First-principles data

crystal & space group & case & theory & remark & result \\
\hline
tetragonal Ca$_4$MgAg$_3$ & P4/mmm & $\mathrm{Au_{Ag}}$ (site 2 of 3), substituted fraction x = 1/12 & AM05 & - & density of states within about 0.4 eV of the Fermi level 0.734 states/eV per atom \\
cubic BaPdP & P2$_1$3 & $\mathrm{C_{i}}^{0}$, 24-atom supercell & DFT-HSE06 & - & density of states within about 0.4 eV of the Fermi level 0.354 states/eV per atom \\
HfZr2Pd & P4/mmm & neutral Hf vacancy, 32-atom cell & vdW-DF-cx & - & density of states within about 0.4 eV of the Fermi level 1.001 states/eV per atom \\
Hf3AlN & Cmcm & Ca substituting for Hf (14-fold site), 8.33% Ca & LAK & - & density of states within about 0.4 eV of the Fermi level 0.438 states/eV per atom \\
TaNi3 & Pm-3n & - & DFT-r2SCAN & - & density of states within about 0.4 eV of the Fermi level 0.838 states/eV per atom \\
tetragonal Ir$_2$Rh$_9$Co & P4/mmm & - & DFT-PBEsol & not the ground state & density of states within about 0.4 eV of the Fermi level 1.297 states/eV per atom; spin polarisation near the Fermi level -0.88 %; largest spin moment on one atom 1.564 μB \\
orthorhombic In$_2$Te & Cmcm & - & DFT (LDA) & - & density of states within about 0.4 eV of the Fermi level 0.330 states/eV per atom \\
tetragonal TiV$_5$Sb$_2$ & P$\bar{4}$m2 & neutral vanadium antisite on the Ti site, 32-atom supercell & HSEsol & - & density of states within about 0.4 eV of the Fermi level 0.573 states/eV per atom \\
orthorhombic TaRuNiCu & Pmmm & $\mathrm{Pd_{Cu}}$, substituted fraction x = 1/8 & vdW-DF-cx & - & density of states within about 0.4 eV of the Fermi level 0.309 states/eV per atom \\
orthorhombic SrAg$_2$InGa & Imm2 & $\mathrm{Ga_{i}}^{0}$, 25-atom supercell & r2SCAN+SOC & - & density of states within about 0.4 eV of the Fermi level 0.380 states/eV per atom \\
hexagonal Ru$_2$CoCu & P$\bar{6}$m2 & $\mathrm{Ru_{Cu}}^{0}$, 36-atom supercell & DFT-PBEsol & - & density of states within about 0.4 eV of the Fermi level 1.097 states/eV per atom; spin polarisation near the Fermi level 11.96 %; largest spin moment on one atom 1.296 μB \\
monoclinic Ca$_3$Ir$_2$Si$_4$ & C2/m & - & DFT (LDA) & - & density of states within about 0.4 eV of the Fermi level 0.416 states/eV per atom \\
YTi3Pd12 & P4/mmm & - & DFT (LDA) & - & density of states within about 0.4 eV of the Fermi level 0.250 states/eV per atom \\
2H-TaSe$_2$ & - & - & optB88-vdW & - & density of states within about 0.4 eV of the Fermi level 0.680 states/eV per atom \\
cubic Ca$_6$YSe$_8$ & Fm$\bar{3}$m & $\mathrm{H_{i}}^{0}$, 30-atom supercell & DFT (LDA) & - & density of states within about 0.4 eV of the Fermi level 0.288 states/eV per atom \\
orthorhombic V$_{15}$W & Cmmm & $\mathrm{Vac_{V}}^{0}$ (site 4 of 7), 32-atom supercell & DFT-HSE06 & - & density of states within about 0.4 eV of the Fermi level 1.105 states/eV per atom \\